Sr2CaGe2N2 [P21/m] by r2SCAN, with independent particles => k (film, λ = 365 nm) 1.31, film refractive index at 365 nm 2.62
L12-ordered Fe3Pt by r2SCAN, with independent particles => k (film, λ = 365 nm) 3.20, film refractive index at 365 nm 2.25
Sm3Mg4Ga4 [Immm, no. 71] by r2SCAN, with independent particles => k (film, λ = 365 nm) 2.78, film refractive index at 365 nm 2.23
ZrTaO4 [P2_1/c, no. 14] by r2SCAN, with independent particles => k (film, λ = 365 nm) 0.02, film refractive index at 365 nm 2.00
Y4Cu2AuSb8 [I-42m] by r2SCAN+rVV10, with independent particles => k (film, λ = 365 nm) 2.89, film refractive index at 365 nm 2.44
TbMn2Ge2 [I4/mmm, no. 139] by r2SCAN, with independent particles => k (film, λ = 365 nm) 2.54, film refractive index at 365 nm 2.94
La2NiTiO6 [P2_1/m, no. 11] by r2SCAN+U with the gap of HSE06, with independent particles => k (film, λ = 365 nm) 0.00, film refractive index at 365 nm 2.42
trinickel phosphide [I-4, no. 82] by r2SCAN, with independent particles => k (film, λ = 365 nm) 2.24, film refractive index at 365 nm 2.32
half-Heusler TiNiSb by r2SCAN, with independent particles => k (film, λ = 365 nm) 2.41, film refractive index at 365 nm 3.08
PtAg7 [Fm-3m] by r2SCAN, with independent particles => k (film, λ = 365 nm) 2.04, film refractive index at 365 nm 1.32
Y4ZnGa3 [Pmm2, no. 25] by r2SCAN, with independent particles => k (film, λ = 365 nm) 1.71, film refractive index at 365 nm 2.23
TcAl3 [Immm, no. 71] by r2SCAN+rVV10, with independent particles => k (film, λ = 365 nm) 2.60, film refractive index at 365 nm 3.75